Simulation summary

| formula | symmetry | case | theory | remark | surface formation energy [J m⁻²] |
|---|---|---|---|---|---|
| Zn2SeTe | R3m | (11-20) facet, 8.3 Å film | LDA | - | 0.45 |
| NaCl-type tin antimonide | - | (110) facet, 8.6 Å film | GGA-PBE | doubtful: it includes the strain energy of another functional's geometry | 0.22 |